1. intermetallic Hf2ZrIn (#123): HSE06 enthalpy of formation -0.13 eV per atom
2. intermetallic VTa2W3 (#123): PET-MAD-S 1.6 (machine-learned potential) enthalpy of formation -0.08 eV per atom
3. scandium titanium boride Sc2TiB6 (#191): rSCAN (remark: doubtful: it includes the strain energy of another functional's geometry) enthalpy of formation -0.97 eV per atom
4. VW2NbC4 (Cmmm): PET-MAD-S 1.6 (machine-learned potential) enthalpy of formation -0.22 eV per atom
5. tetragonal silicon(IV) sulfide: RPA@r²SCAN enthalpy of formation -0.86 eV per atom; vs measured: SiS2 (Ibam): formation enthalpy -250.6 kJ/mol (298 K)
6. lead mercury tin telluride Pb3HgSnTe5 (#160): r2SCAN enthalpy of formation -0.35 eV per atom
7. CdTlAsSe (R3m): PBEsol enthalpy of formation -0.18 eV per atom
8. LuTaO4 (lutetium orthotantalate) (#88): r2SCAN (remark: doubtful: two programs disagree under PBEsol) enthalpy of formation -3.51 eV per atom
9. yttrium palladium zinc germanide YPdZnGe2 (#119): r2SCAN enthalpy of formation -0.70 eV per atom
10. intermetallic HfRu2Al (#166): LDA (remark: doubtful: it includes the strain energy of another functional's geometry) enthalpy of formation -0.74 eV per atom
11. intermetallic Ti5Al2 (#12): SCAN+rVV10 enthalpy of formation -0.27 eV per atom
12. Sc2NiZn (Fm-3m): r2SCAN enthalpy of formation -0.43 eV per atom
13. indium gallium aluminum nitride InGaAl4N6 (#8): PBEsol enthalpy of formation -1.03 eV per atom
14. CsGeSeS2 (P1): r²SCAN+D3(BJ)-ATM (remark: doubtful: it includes the strain energy of another functional's geometry) enthalpy of formation -0.81 eV per atom
15. Ru4As6BiP (Cm): PET-OMAD-S (machine-learned potential) enthalpy of formation -0.33 eV per atom
16. intermetallic Ba2IrCu (#160): LDA (remark: doubtful: it includes the strain energy of another functional's geometry) enthalpy of formation -0.07 eV per atom